HSE06 hybrid DFT predicts that tetragonal Ta₂RuPdSn₂ [I-42d] has a density of 11.42 g/cm³, a mean distance to the nearest neighbour of 2.646 Å, a lattice constant a of 6.174 Å, a lattice constant c of 12.31 Å and a mean distance from Pd to its 8 nearest neighbours of 2.689 Å. r2SCAN meta-GGA gives a (11-20)-oriented trigonal RhCoNiAl₃ surface [P3m1] (8.2 Å thin film) a magnetic moment of 0.2 μB per atom. HSE06 hybrid DFT gives a (0 1 0)-oriented monoclinic LiFePb₂O₆ surface [C2/c] (7.9 Å thin film) (remark: not the ground state; doubtful: it includes the strain energy of another functional's geometry) a surface energy of 1.2 J/m². DFT-LDA gives neutral tin on the silicon site (site 2 of 9) in monoclinic ordered Sn₀.₀₆₂₅Ge₀.₃₇₅Si₀.₅₆₂₅ [Pm] (supercell size: 32 atoms) a theoretical gap between filled and empty levels of 0.000 eV. mBEEF gives Fe substituting for Ru in Ta6CrRu [I4/mmm] (1 in 4) (remark: doubtful: it includes the strain energy of another functional's geometry) a substitution energy of 1.2 eV. r2SCAN meta-GGA gives a platinum dopant on a gallium site in β-GaN (site fraction 1/27) a net spin moment of the cell of 3 μB. AM05 predicts that tetragonal ZrRh₅P [P4/mmm] has a density of states within about 0.4 eV of the Fermi level of 0.755 states/eV per atom. r2SCAN meta-GGA gives a sodium dopant on a titanium site in cubic Laves phase TiCo₂ (site fraction 1/8) a substitution energy of 3.0 eV. r2SCAN meta-GGA gives the (100) surface of LaPdZnGa2 [I-4m2] (6.5 Å film) a surface energy of 1.2 J/m². GFN1-xTB (tight binding) gives NaTi5Se8 [C2/m] (remark: doubtful: it relaxed to a cell whose proportions differ from the given one's by over 8%) a density of states within about 0.4 eV of the Fermi level of 2.071 states/eV per atom. DFT (PBEsol) predicts that rhombohedral Pt₃Ni₅ [R3m] has a lattice constant a of 2.639 Å, a lattice constant c of 49.75 Å, a density of 14.59 g/cm³, a mean distance to the nearest neighbour of 2.515 Å and a shortest distance between two atoms of 2.428 Å. DFT (PBEsol) gives the (100) surface of Rh2InSn [I4/mmm] (4.4 Å film) a theoretical band gap of 0.0 eV. HSE06 hybrid DFT predicts that a manganese dopant on a titanium site in tetragonal Sr₂Ti₂As₂OF₂ [I4/mmm] (x_Mn = 25%) has a net spin moment of the cell of 5.678 μB and a largest spin moment on one atom of 4.168 μB. r2SCAN meta-GGA predicts that monoclinic Y₅HfN₆ [C2/m] has a lattice constant a of 5.906 Å, a lattice constant b of 10.22 Å and a lattice constant c of 5.901 Å. r2SCAN meta-GGA gives neutral niobium on the zirconium site in trigonal HfZrNb₂N₄ [P3m1] (supercell size: 32 atoms) a density of states within about 0.4 eV of the Fermi level of 0.263 states/eV per atom. DFT (PBEsol) gives the (11-20) surface of Al2AsSb [P3m1] (6.3 Å film) an electron affinity of 4.6 eV. r2SCAN meta-GGA predicts that Hf6NS [P-31c] has a lattice constant a of 5.706 Å and a lattice constant c of 10.81 Å. SOGGA11-X predicts that a potassium dopant on a niobium site in rhombohedral LiNbO₃ [R3c] (x_K = 12.5%) has a theoretical gap between filled and empty levels of 0.000 eV, a net spin moment of the cell of 4 μB and a largest spin moment on one atom of 0.782 μB. r2SCAN meta-GGA predicts that Ta substituting for Ti (site 1 of 3) in Ti10Ga6C [P-31m] (3.33% Ta) has a lattice constant a of 7.585 Å, a lattice constant c of 5.295 Å, a mean distance from the doped site to its 8 nearest neighbours of 2.693 Å and a change in volume per atom of 0.155 %. MACE-MPA-0+D3(BJ) (machine-learned potential) gives a two-dimensional (2D) nanosheet of monoclinic ordered GaSe₀.₇₅S₀.₂₅ [C2/m] (N = 3 layers) a cleavage energy of 0.3 J/m². r2SCAN meta-GGA gives a palladium dopant on a tantalum site in fergusonite YTaO₄ [C2/c] (site fraction 1/4) a substitution energy of 11.6 eV. PET-OMat-S (machine-learned potential) predicts that a (10-10)-oriented hexagonal Sc₃NiAl₃Si₂ surface [P-62m] (17.0 Å thin film) has a surface energy of 1.4 J/m². r2SCAN meta-GGA predicts that a (11-20)-oriented trigonal ScCo₂ZnGe₂ surface [P-3m1] (4.0 Å thin film) has a mean distance to the nearest neighbour of 2.419 Å, a distance between the film's outermost nuclei of 2.565 Å and a shortest distance between two atoms of 2.327 Å. AM05 predicts that an antimony dopant on an arsenic site in tetragonal CuAl₃As₂Se₂ [P-4m2] (site fraction 1/8) (remark: doubtful: it includes the strain energy of another functional's geometry) has a substitution energy of 0.9 eV. HSE06 hybrid DFT predicts that Ag substituting for Cu in CaCu3Ir4O12 [Im-3] (1 in 6) has a density of states within about 0.4 eV of the Fermi level of 0.308 states/eV per atom. r2SCAN meta-GGA predicts that monoclinic Al₆NP₃As₂ [Pm] has a formation energy of -0.7 eV per atom. r²SCAN+rVV10 gives a (1 0 0)-oriented monoclinic Ca₂Ir₂Al₃ surface [C2/m] (9.4 Å thin film) a density of states within about 0.2 eV of the Fermi level of 0.560 states/eV per atom. r2SCAN meta-GGA gives a (0 1 0)-oriented orthorhombic NbVMo₂B₄ surface [Amm2] (7.9 Å thin film) a work function of 4.2 eV. mTASK predicts that a bromine dopant on a chlorine site in a sheet of ScOCl (site fraction 1/8) has an ionization energy of 8.6 eV. r2SCAN meta-GGA gives a neutral aluminum-site vacancy (site 4 of 7) in tetragonal Ti₄NbAl₁₁ [P4mm] (pure-element reservoirs, 64-atom supercell) a formation energy of 2.5 eV. DFT (PBEsol) predicts that a (0 1 0)-oriented monoclinic Pd₄CuSn surface [C2/m] (17.2 Å thin film) has a work function of 4.6 eV. MACE-MPA-0 (machine-learned potential) predicts that an iron dopant on a titanium site in monoclinic TiS₃ [P2₁/m] (site fraction 1/8) (remark: doubtful: it includes the strain energy of another functional's geometry) has a substitution energy of 4.0 eV.